Compound & Symmetry & Case & Method & Remark & CBM energy above the H⁺/H₂ redox level at pH 7 (G₀W₀) [eV] & O₂/H₂O redox energy at pH 7 relative to the G0W0 quasiparticle VBM [eV] & G₀W₀ minimum band-edge margin for overall water splitting at neutral pH on the lowest-energy surface [eV] \\
\hline
ZnHfN2 & P3m1 & (11-20) surface, against: water & band alignment in G0W0 (on r²SCAN's bands) & a learned potential puts a cut that couldn't be used 0.16 J/m² lower & 2.33 & -0.17 & -0.17 \\